zinc-blende gallium(III) arsenide [F-43m] (+2.4% [110] uniaxial strain, lateral dimensions fixed) was studied in Tersoff (force field), where its strain energy per atom equals 4.838 meV/atom and its uniaxial stress (tension positive) equals 2.775 GPa.
Within MACE-MPA-0+D3(BJ) (machine-learned potential), wurtzite aluminium nitride (uniaxial [1-100] strain of -1.2%) is found to have a strain energy per atom of 1.444 meV/atom and a uniaxial stress (tension positive) of -3.697 GPa.
HfSiC2 [P3m1] (+3% [1-100] uniaxial strain, lateral dimensions fixed) was studied in DFT-PBEsol, where its strain energy per atom equals 9.171 meV/atom and its uniaxial stress (tension positive) equals 8.000 GPa.
AlBN2 [R3m] (under biaxial strain of +3% in the (0001) plane, other dimensions fixed) was studied in DFT-PBEsol, where its strain energy per atom equals 26.37 meV/atom and its ⟨σ_∥⟩ (tension positive) equals 16.30 GPa.
ordered Sn0.25Si0.75 [P-4m2] (uniaxial [100] strain of -0.8%) was studied in DFT (r2SCAN), where its strain energy per atom equals 0.634 meV/atom and its uniaxial stress (tension positive) equals -1.106 GPa.
Within SevenNet-l3i5 (machine-learned potential), dibarium nitride [R-3m] (under biaxial strain of +2% in the (0001) plane) is found to have a strain energy per atom of 5.130 meV/atom and a ⟨σ_∥⟩ (tension positive) of 1.095 GPa.
Within DFT (LDA), MgZnSSe [P3m1] (-1% biaxial strain in the (0001) plane) is found to have a strain energy per atom of 1.641 meV/atom and a ⟨σ_∥⟩ (tension positive) of -1.175 GPa.
Within GFN1-xTB (tight binding), B2NP [P-4m2] (uniaxial [001] strain of +4.5%) is found to have a strain energy per atom of 21.74 meV/atom and a uniaxial stress (tension positive) of 17.69 GPa.
Within DFT (r2SCAN), Li3Sb [Fm-3m] (-1.5% uniaxial strain along [111]) is found to have a strain energy per atom of 1.616 meV/atom and a uniaxial stress (tension positive) of -1.750 GPa.
magnesia [Fm-3m] (under biaxial strain of +1% in the (110) plane) was studied in rigid-ion Morse (force field), where its strain energy per atom equals 1.982 meV/atom and its ⟨σ_∥⟩ (tension positive) equals 3.291 GPa.
Within PET-MAD-S 1.6 (machine-learned potential), rock-salt hafnium monocarbide [Fm-3m] (shear strain of +4.5% between the [001] and [110] directions) is found to have a strain energy per atom of 12.42 meV/atom and a stress in shear of 7.139 GPa.
Within Tersoff (force field), ordered Ge0.25Si0.75 [Fmm2] (uniaxial [100] strain of +1%) is found to have a strain energy per atom of 1.145 meV/atom and a uniaxial stress (tension positive) of 1.673 GPa.
Within DFT (r2SCAN), ordered Sn0.5Ge0.25Si0.25 [P-4m2] (uniaxial [001] strain of +1%) is found to have a strain energy per atom of 0.580 meV/atom and a uniaxial stress (tension positive) of 0.748 GPa.
Within GFN1-xTB (tight binding), wurtzite BP [P63mc] (-3.6% biaxial strain in the (11-20) plane, other dimensions held) is found to have a strain energy per atom of 45.70 meV/atom and a ⟨σ_∥⟩ (tension positive) of -18.37 GPa.
Within WC, Li2O [Fm-3m] (+0.75% shear strain between [001] and [110]) is found to have a strain energy per atom of 0.073 meV/atom and a stress in shear of 0.379 GPa.
B3 beryllium selenide (+2.4% [110] uniaxial strain, lateral dimensions fixed) was studied in MACE-MPA-0 (machine-learned potential), where its strain energy per atom equals 4.786 meV/atom and its uniaxial stress (tension positive) equals 3.517 GPa.
Within PET-OMAD-S (machine-learned potential), ordered Sc0.5Ga0.5N [R-3m] (under biaxial strain of +2% in the (0001) plane, other dimensions fixed) is found to have a strain energy per atom of 13.55 meV/atom and a ⟨σ_∥⟩ (tension positive) of 9.961 GPa.
the strontium magnesium antimonide SrMg2Sb2 [P-3m1] (under biaxial strain of +1% in the (0001) plane) was studied in PET-OMat-S+D3(BJ) (machine-learned potential), where its strain energy per atom equals 1.670 meV/atom and its ⟨σ_∥⟩ (tension positive) equals 0.889 GPa.
face-centered cubic gold (under biaxial strain of +3% in the (110) plane, other dimensions fixed) was studied in BLYP (remark: doubtful), where its strain energy per atom equals 22.97 meV/atom.
Within AIREBO (force field), cubic diamond (carbon) (under biaxial strain of +1% in the (001) plane) is found to have a strain energy per atom of 4.117 meV/atom and a ⟨σ_∥⟩ (tension positive) of 11.43 GPa.
ordered Ga0.5Al0.5P [P3m1] (uniaxial [0001] strain of -2%) was studied in PET-OMat-S (machine-learned potential), where its strain energy per atom equals 4.335 meV/atom and its uniaxial stress (tension positive) equals -3.280 GPa.
Within PET-MAD-S 1.6+D3(BJ) (machine-learned potential), Al2NP [R3m] (under biaxial strain of -2.4% in the (0001) plane) is found to have a strain energy per atom of 12.40 meV/atom and a ⟨σ_∥⟩ (tension positive) of -5.723 GPa.
β-trilithium nitride [P6_3/mmc] (+3% [1-100] uniaxial strain, lateral dimensions fixed) was studied in WC, where its strain energy per atom equals 2.716 meV/atom and its uniaxial stress (tension positive) equals 3.117 GPa.
zinc-blende indium(III) phosphide [F-43m] (uniaxial [111] strain of -1%) was studied in PET-OMat-S+D3(BJ) (machine-learned potential), where its strain energy per atom equals 0.868 meV/atom and its uniaxial stress (tension positive) equals -1.046 GPa.